CaGaH5 (F-43m) was studied in HSE06, where its lowest optical-branch frequency at the BZ center (negative for an imaginary mode) equals -99.74 cm⁻¹.